[DFT (LDA)] NbPd (space group C2/m, monoclinic), (100) face, film 18.1 angstroms in thickness: vacuum work function = 4.65 eV
[DFT-r2SCAN] PtAgCu2 (space group R-3m, rhombohedral), (11-20) face, film 4.1 angstroms in thickness: vacuum work function = 4.60 eV
[DFT-r2SCAN] Y4Ag2InGa (space group R-3m), (11-20) surface, 5.1 Å film: vacuum work function = 3.52 eV
[DFT (LDA)] HfPtPd2, (100) slab, thickness ≈ 10 Å, indexed as {110} in the underlying tetragonal cell, Ag substituted for the outermost Pd: vacuum work function = 4.51 eV